Within r²SCAN, the N_O defect in amorphous Ga2O3 (at an O site originally bonded to Ga at 1.82 Å, Ga at 1.91 Å, Ga at 1.95 Å) (remark: a learned potential made the glass; not checked against measurements, and a related check on crystals missed; the RPA puts such levels lower in energy; one site in one model) is found to have a transition level (-1/+1) below Ec of 1.10 eV.
amorphous InGaZnO4 (quenching rate = 270 K/ps) with one O atom replaced by N (at an O site originally bonded to Zn at 1.93 Å, In at 2.06 Å, In at 2.13 Å) was studied in DD-PBE0 (remark: a learned potential made the glass; not checked against measurements, and a related check on crystals missed; a single hole may be bound too weakly; one site in one model; includes a lasting rearrangement of the glass), where its donor level (0/+1) below Ec equals 1.38 eV and its donor level (0/+1) above Ev equals 2.04 eV.
Mo(CH3NCH2)(N(CH3)2) on Mo5Si3(110), Si termination was studied in rev-vdW-DF2 (remark: this method missed its lab check), where its formation energy referenced to solid Mo and gas-phase CH4, NH3 and H2 equals 2.84 eV.
the gas-phase dissociation SnMe3(CH2SiMe3) → SnMe3 + CH2SiMe3 was studied in r²SCAN-D4//ωB97X-D3(BJ) (remark: not checked against measurements), where its BDE(0 K) equals 2.73 eV.
Within r²SCAN-D4//ωB97X-D3(BJ), gaseous NiCp(allyl) (name: (allyl)(cyclopentadienyl)nickel) (remark: not checked against measurements) is found to have an IP_ad (cation rearranges during geometry optimization) of 7.34 eV and an adiabatic electron affinity Eea of 0.18 eV.
one Au atom on free-standing monolayer InSe with one Se vacancy in the upper face was studied in HSE06+rVV10 on r²SCAN+rVV10 geometries (remark: the same calculation in r2SCAN+rVV10 missed its lab check), where its binding energy at the most stable site, relative to the free atom (positive = bound) equals 2.97 eV, its saddle-point energy for permeation relative to the free atom equals -0.83 eV, its energy at the most stable site relative to an adatom on the pristine sheet equals -2.06 eV and its energy relative to an adatom on the pristine sheet at the transition state for passing through equals 0.08 eV.
Within PBEsol, silicon atoms randomly occupying tantalum lattice sites in TaN (space group No. 187) (11.8 per 100 lattice sites, or 24% of the Ta sites) (remark: many defects may have changed form on relaxing) is found to have a shortest Si–Si distance of 2.16 angstrom, a closest Si···Ta contact of 2.39 angstrom, a closest Si···N contact of 1.71 angstrom, a shortest Ta–Ta distance of 2.73 angstrom, a closest Ta···N contact of 1.97 angstrom and a shortest N–N distance of 2.30 angstrom.
the gas-phase reaction BEt3 → BEt2 + Et was studied in a collision-limit estimate on PBE0-D3(BJ) (remark: not checked against measurements), where its upper-limit estimate of log10(k∞ / s⁻¹) at T = 200 °C equals -23.4, its upper-limit estimate of log10(k∞ / s⁻¹) at T = 300 °C equals -15.7 and its upper-limit estimate of log10(k∞ / s⁻¹) at T = 400 °C equals -10.2.
a single platinum solute atom on a substitutional site 2.2 Å below the (0001) surface of titanium was studied in RPBE on rescaled rev-vdW-DF2 geometries (remark: the same calculation in rev-vdW-DF2 missed its lab check on pure metals; magnetic, but relaxed without spin), where its substitution energy of Pt for Ti relative to bulk Pt and bulk Ti equals -1.48 eV and its E_seg (vs. equivalent site 4.5 Å deep, negative when this site is preferred) equals 0.25 eV.
the fourth transition state in the aqueous cleavage of the Si-N bond of Si(NH2)2F-NHSiH3 (a cluster model of silicon nitride) by H2SO4 (3 further explicit waters, etchant at 1 mol/L, its parts already together, associative path; at this point: Si-O forms) was studied in ωB97M-V/SMD//B3LYP-D4, where its WBI(Si–N_leaving) equals 0.69, its net atomic charge of the silicon centre from intrinsic atomic orbitals equals 1.80 e, its IAO charge on the leaving N equals -1.18 e and its Wiberg bond index of the forming Si–O bond equals 0.24.
the reaction WO2F2* → WO2F* + F* on Si-terminated tetragonal WSi2(112) was studied in optB88-vdW//rev-vdW-DF2 (remark: this method puts whole depositions too far uphill), where its reaction energy relative to isolated adsorbed species, without coadsorbate interactions equals -0.75 eV.
Within PBEsol ΔSCF on r²SCAN+rVV10 geometries, a Hf atom (bonded to 4 N, and to 2 Ru of the surface) of intact adsorbed Hf(NMe2)4 on Ru(0001) surface with a monolayer of hydrogen adsorbed at fcc hollow sites (coverage 0.99 per nm²) (remark: not checked against measurements; partly dissociated, with a bond stretched by over 18%; a bond of the surface opens; less sure for a transition metal in a compound) is found to have a core-level Hf 4f7/2 binding-energy shift (relative to Hf bonded to 4 N in gaseous Hf(NMe2)4, after adding the adsorbate-free surface's work function) of 0.31 eV.